Computed values

| Compound | Symmetry | Theory | Remark | Maximum zone-center phonon frequency (no LO-TO splitting) [1/cm] |
|---|---|---|---|---|
| rhombohedral ZrNbC2 | R3m | HSE06 hybrid DFT | without LO-TO splitting | 689 |